First-principles data

Within r²SCAN with HSE06 band edges, the point defect N_O in α-Li2O (in the growth that favours it most) is found to have a formation energy with the Fermi level at midgap of 1.10 eV. Within r²SCAN+rVV10, monoclinic K3SmAs2S8 (110) (C2/c) (terminated by half a layer of K, with As beneath, from the bulk band edges) (remark: 4f levels left out) is found to have a CBM depth below vacuum of 3.79 eV. Within r²SCAN with HSE06 band edges, the point defect Co_Li in monoclinic LiBeN (P21/c) is found to have a (2+/+) level relative to the valence band maximum of 0.48 eV, a (2+/+) level's depth below the conduction band minimum of 3.42 eV, a (+/0) level relative to the valence band maximum of 2.09 eV, a (+/0) level's depth below the conduction band minimum of 1.81 eV, a (0/−) level relative to the valence band maximum of 3.69 eV and a (0/−) level's depth below the conduction band minimum of 0.21 eV. Within r²SCAN, orthorhombic NiP (110) (Cmc21) (Ni-terminated, with P beneath) is found to have an E_surf of 1.25 J m-2. monoclinic Zn3(TeO3)2Cl2 (C2/m) was studied in r²SCAN+rVV10, where its electron affinity of an isolated layer equals 2.61 eV, its layer thickness between outermost atomic planes equals 4.86 Å, its interlayer distance in the bulk crystal equals 7.30 Å and its shortest interlayer contact distance d_min equals 3.47 Å. Within r²SCAN, tetragonal AgAuF4 (001) (I4/mcm) (terminated by half a layer of Ag, with 2 F beneath) is found to have an E_surf of 0.47 J m-2. Ba vacancy in Ba2InGaO5 (Imma) (in the growth that favours it most) was studied in r²SCAN with HSE06 band edges (remark: further charges may be stable), where its defect formation energy at the valence band maximum (q = -1) equals 4.04 eV and its defect formation energy at the valence band maximum (q = -2) equals 4.65 eV. Within r²SCAN, the (017) surface of Co4Ni3 (Immm) (ending in Co4Ni3 over Co4Ni3) is found to have a shift of the outer Co atoms toward the vacuum, relative to the slab midplane of -0.06 Å and a shift of the outer Ni atoms toward the vacuum, relative to the slab midplane of -0.03 Å. Within r²SCAN, rock-salt SrO (100) (Fm-3m) (SrO-terminated, with SrO beneath) is found to have a shift of the outer Sr atoms toward the vacuum, relative to the slab midplane of -0.03 Å and a shift of the outer O atoms toward the vacuum, relative to the slab midplane of -0.09 Å. Co on Ga's site in CdGaON (Pca21) was studied in HSE06, where its (+/0) level relative to the valence band maximum equals 0.45 eV and its (+/0) level's depth below the conduction band minimum equals 1.20 eV. The (001) surface of YAg3P2S8 (C2/c) (ending in S over 2 S, P and S, from the bulk band edges) was studied in HSE06, where its VBM depth below vacuum equals 7.19 eV. The point defect C_P in zinc-blende AlP (in the growth that favours it most) was studied in r²SCAN with HSE06 band edges, where its defect formation energy at the valence band maximum (q = 0) equals 2.23 eV and its defect formation energy at the valence band maximum (q = -1) equals 2.37 eV. The (110) surface of MgGa2O4 (P4122) (ending in half a plane of Ga over MgGaO4 and Ga) was studied in r²SCAN, where its ESS − EV (filled surface states) equals 0.66 eV and its directionally averaged tensile surface stress equals -0.6 N/m. CuAu-ordered GaAlN2 (001) (terminated by half a layer of Ga, with N beneath) was studied in r²SCAN, where its shift of the outer Ga atoms toward the vacuum, relative to the slab midplane equals -0.51 Å. rhombohedral HoAu3Al7 (10-11) (R-3c) (Al-terminated, with Al and AuAl beneath) was studied in r²SCAN, where its workfunction equals 4.37 eV. Within r²SCAN with HSE06 band edges, the point defect Sr_i in tetragonal Sr2TeF2 (I4/mmm) (remark: further charges may be stable) is found to have a PL band width W(300 K) for hole capture by the +1 state of 0.52 eV.